1. monoclinic GeSi5N8 (Pm): DFT-PBEsol conduction-band effective mass 0.47 mₑ
2. HfVS4, free-standing 2D crystal: RPBE magnetic moment per atom 0.17 μB/atom
3. HfV2TiO8 (Cmm2): PET-OMat-S (machine-learned potential) lowest ω_opt(Γ) (< 0 if imaginary) -98.82 cm⁻¹
4. tetragonal MgAg6 (I4/mmm), uniaxially strained by -0.5% along [100]: DFT-PBEsol mean atomic volume 16.9 Å^3/atom